formula  functional  remark  reaction enthalpy ΔH at T = 298 K [eV]
molybdenum film growth reaction MoO2I2(g) + 3 CH3OH(g) → Mo(s) + 3 HCHO(g) + 2 H2O(g) + 2 HI(g)  ωB97M-V with measured sublimation enthalpies  this method missed its lab check  1.78